Computed values

bare Rh(111), reaction HfCl4 → HfCl3* + Cl*, 0.99 nm² cell / optB88-vdW//r2SCAN+rVV10 (remark: not checked against measurements; its electronic state is in doubt; r2SCAN+rVV10's magnetism here may be an artefact) / reaction energy (from the separated reactants to the adsorbed products): -1.99 eV
dehydrated amorphous SiO₂ with 1.4 free OH groups per nm² and strained, exposed Si atoms, reaction O-H* + SnCl4 → O-SnCl3* + HCl, 1.45 nm² supercell / optB88-vdW//r2SCAN+rVV10 (remark: not checked against measurements; one patch of a glass that a learned potential made; the slab has a lower form) / reaction energy (from the separated reactants to the adsorbed products): -0.30 eV / reaction energy (from the separated reactants to the separated products): 0.04 eV / desorption energy of the gaseous product: 0.35 eV
amorphous HfO₂ surface with an OH density of 6.7 nm⁻², reaction O-[C6H11]* + HfCl4 → O-HfCl3* + [C6H11]Cl at a full inhibitor layer of 3-hexyne (bound by hexyne + H* → C6H11*; 2.5 per nm²), 1.19 nm² supercell / HSE06-D3(BJ)//r2SCAN+rVV10 (remark: not checked against measurements; one patch of a glass that a learned potential made) / reaction energy (from the separated reactants to the adsorbed products): -1.12 eV
decomposition of adsorbed PO to adsorbed atomic O and P on silicon-terminated PtSi(011) (b < a < c axis convention) / RPBE//rev-vdW-DF2 (remark: not checked against measurements; the surface itself rearranges) / reaction energy (each species adsorbed separately): 0.68 eV
fluorine-functionalized amorphous Al₂O₃ at a coverage of 7.2 F/nm², reaction MoF6 → MoF5* + F*, 1.11 nm² supercell / rev-vdW-DF2//r2SCAN+rVV10 (remark: not checked against measurements; one patch of a glass that a learned potential made; the slab has a lower form) / reaction energy (from the separated reactants to the adsorbed products): -1.72 eV
adsorbate reaction HF* + O* ⟶ OH* + F* on the (211) surface of iridium / r2SCAN+rVV10//rev-vdW-DF2 (remark: not checked against measurements) / reaction energy (each species adsorbed separately): -0.73 eV
silicon (amorphous, hydrogenated, 10 at.% H, cell formula H₁₂Si₁₀₈), reaction Si-H + H2 → Si-H + H2 of one molecule with one Si-H bond, lowest-lying among such bonds considered / PBE0-D3(BJ) on r2SCAN+rVV10 geometries (remark: the same calculation in r2SCAN+rVV10 missed its lab check on reaction energies; a learned potential made the glass; some cells of the glass have a lower form; an exchange, so it measures only a rearrangement of the glass) / reaction energy (from the free gas and the empty glass, with the by-product removed to the gas, negative if favourable): 0.00 eV
reaction Ta(N(CH3)2)2(NH3)* → Ta(HN(CH3)2)(N(CH3)2)(NH2)* on N-terminated ε-TaN(10-11) / optB88-vdW//rev-vdW-DF2 (remark: this method puts whole depositions too far uphill) / reaction energy (each species adsorbed separately): -0.11 eV
bare Ru(0001) slab, reaction Ru(chd)(CO)3 → Ru(chd)(CO)3* (between the inhibitors; Ru(chd)(CO)3 = tricarbonyl(1,3-cyclohexadiene)ruthenium) at a full inhibitor layer of ethanol (bound by EtOH → C2H5O* + ½ H2; 5.7 per nm²), less one molecule per cell,, 1.57 nm² supercell / optB88-vdW//r2SCAN+rVV10 (remark: not checked against measurements; other bonds change too) / reaction energy (from the separated reactants to the adsorbed products): -2.19 eV
loss of one H atom from adsorbed CH₃CH₂C to the Ni(111) surface, leaving CH₃CHC* and H* / rev-vdW-DF2 (remark: not checked against measurements) / reaction energy (each species adsorbed separately): 0.11 eV
clean (100)-oriented TiN surface, reaction [C4H9O3P]H* + RuO4 → [C4H9O3P]ORuO2(OH)* at a full inhibitor layer of butylphosphonic acid (bound by BuPO3H2 → PC4H10O3* + ½ H2; 5.6 per nm²), 1.78 nm² supercell / r2SCAN+rVV10 (remark: not checked against measurements; its electronic state is in doubt) / reaction energy (from the separated reactants to the adsorbed products): -1.60 eV
SiOCN (amorphous, 11 at% H, model formula Si₄₀O₄₀N₁₈C₁₀H₁₄), reaction Si-O + H2 → Si-H + H-O of one molecule with one Si-O bond, at a representative 1.63 Å Si–O bond, attacked Si coordinated by 2 O, 1 N and 1 C, leaving O by 2 Si, Si–O–Si angle 126° / r2SCAN on r2SCAN+rVV10 geometries (remark: the same calculation in r2SCAN+rVV10 missed its lab check on reaction energies; the glass is a bond-switching model; the attacked bond doesn't fully break) / reaction energy (from the free gas and the empty glass, negative if favourable): 2.21 eV
reaction AlCpI2* → AlI2* + (Cp)* on Al-terminated Al3Ti(110) / rev-vdW-DF2 (remark: this method puts whole depositions too far uphill) / reaction energy (each species adsorbed separately): 0.13 eV
amorphous Si₃N₄ surface with 4.3 NH₂ nm⁻² and 4.3 NH nm⁻², reaction N-H* + MoO2Br2 → N-MoOBr2(OH)*, 1.16 nm² supercell / HSE06-D3(BJ)//r2SCAN+rVV10 (remark: not checked against measurements; its edge-sharing tetrahedra may be unusually reactive; one patch of a glass that a learned potential made; the product is barely a minimum; the slab has a lower form) / reaction energy (from the separated reactants to the adsorbed products): -1.09 eV
dissociation of adsorbed C₂H₄ into 2 adsorbed CH₂ on Mo(111) / optB88-vdW//rev-vdW-DF2 (remark: not checked against measurements) / reaction energy (each species adsorbed separately): 0.19 eV
bare Cu(111) slab, reaction C4H9S* + H2 → BuSH + H* at a full inhibitor layer of butanethiol (bound by BuSH → C4H9S* + ½ H2; 6.1 per nm²), 1.48 nm² supercell / rev-vdW-DF2//r2SCAN+rVV10 (remark: r2SCAN+rVV10 missed its lab check on layers' densities and losses) / reaction energy (from the separated reactants to the adsorbed products): 0.73 eV / reaction energy (from the separated reactants to the separated products): 1.47 eV / reaction energy (from the separated reactants to the separated products, with the surface annealed): 1.22 eV / desorption energy of the gaseous product: 0.75 eV
bare Co(0001), reaction MoOCl4 → MoOCl3* + Cl*, 0.84 nm² cell / rev-vdW-DF2//r2SCAN+rVV10 (remark: not checked against measurements) / reaction energy (from the separated reactants to the adsorbed products, with the surface annealed): -3.95 eV
Si(111), with one H on each top Si atom, etch step (*Si)Si(OH)3 + OH(g) → *Si• + Si(OH)4(g) (OH• breaking the last Si-Si back bond; once the site has reacted with 2 H2O), 1.15 nm² cell / r2SCAN+rVV10 (remark: not checked against measurements) / reaction energy (from the separated reactants to the separated products): -3.51 eV
Si₀.₅Ge₀.₅(100) 2×1 with a single F bonded to each dimer atom, etch step (*Ge)2SiF2 → the surface without it + SiF2(g) (SiF2 leaving; once the site has reacted with 1 F2), initial Si site coordination: 2 F at 1.58/1.59 Å + 2 Ge at 2.37/2.37 Å, A_cell = 1.22 nm² / rev-vdW-DF2//r2SCAN+rVV10 (remark: r2SCAN+rVV10 missed its lab check on desorption; one random arrangement of the alloy) / reaction energy (to the separated products): 2.04 eV
reaction Mo((CH3)3CN)2(CH3NCH2)(N(CH3)2)* → Mo((CH3)3CN)2(N(CH3)2)* + CH3NCH2* on Mo/N-terminated β-Mo2N(001) / rev-vdW-DF2 (remark: this method puts whole depositions too far uphill; the program warned about an electronic state) / reaction energy (each species adsorbed separately): -0.69 eV
p(2×2) buckled-dimer reconstruction of clean Ge(100), etch step F2(g) → 2 F (each on 1 Ge) (F2 breaking its F-F bond), 1.28 nm² surface cell / HSE06-D3(BJ)//r2SCAN+rVV10 (remark: not checked against measurements) / reaction energy (from the separated reactants to the product): -7.34 eV
bare W(110) slab, reaction [C3H7O]* + Hf(NMe2)4 → NMe2* + [C3H7O]Hf(NMe2)3 (Hf(NMe2)4 = tetrakis(dimethylamido)hafnium) at a full inhibitor layer of isopropanol (bound by iPrOH → C3H7O* + ½ H2; 4.0 per nm²), less one molecule per cell,, 1.48 nm² supercell / r2SCAN+rVV10 (remark: not checked against measurements) / reaction energy (from the separated reactants to the adsorbed products): -0.55 eV / reaction energy (from the separated reactants to the separated products): -0.15 eV
Al(CH₃)₂BrCl* → Al(CH₃)₂Br* + Cl* step on the Al-terminated γ-TiAl(110) slab / optB88-vdW//rev-vdW-DF2 (remark: this method puts whole depositions too far uphill) / reaction energy (each species adsorbed separately): 0.10 eV
H-covered GaN(0001), strained by −3.0% in its plane, reaction H* + H* → H2(g) (recombinative desorption) at two neighbouring top atoms (Ga-H and Ga-H), H on 3 of every 4 surface atoms, 0.99 nm² slab cell / rev-vdW-DF2//r2SCAN+rVV10 (remark: not checked against measurements) / reaction energy (to the separated products): 2.24 eV / reaction energy (to the adsorbed products, before desorption): 2.10 eV / desorption energy of the gaseous product: 0.13 eV
SiHF₃(a) → SiHF₂(a) + F(a) on CoSi(100)-Co/Si / r2SCAN+rVV10//rev-vdW-DF2 (remark: not checked against measurements; the slab's lower magnetic state isn't used) / reaction energy (each species adsorbed separately): 0.21 eV
H transfer from adsorbed CH₃NH₂ to the Si/Ti-terminated C54-TiSi₂(131) surface (unit cell with a < b < c) to give CH₂NH₂* and H* / r2SCAN+rVV10//rev-vdW-DF2 (remark: not checked against measurements) / reaction energy (each species adsorbed separately): 0.40 eV
SiH₃I(a) → SiH₃(a) + I(a) on NiSi(111)-Ni/Si / RPBE//rev-vdW-DF2 (remark: not checked against measurements) / reaction energy (each species adsorbed separately): -1.34 eV
bond scission of adsorbed CH₂NH₂ that gives CH₂* and NH₂* on the Al-terminated (100) surface of RuAl / RPBE//rev-vdW-DF2 (remark: not checked against measurements) / reaction energy (each species adsorbed separately): -0.19 eV
SiI₂CH₂CHCH₂* → CH₂CHCH₂* + SiI₂* on Si-terminated IrSi(011) (b < a < c) / optB88-vdW//rev-vdW-DF2 (remark: not checked against measurements) / reaction energy (each species adsorbed separately): -0.28 eV
dissociation of adsorbed Cu(CH₃CH(CH₂)NC(CH₃)NCH(CH₃)CH₃) into adsorbed Cu and adsorbed CH₃CH(CH₂)NC(CH₃)NCH(CH₃)CH₃ on Al-terminated θ-CuAl₂(001) / rev-vdW-DF2 (remark: this method puts whole depositions too far uphill; the surface itself rearranges) / reaction energy (each species adsorbed separately): -0.08 eV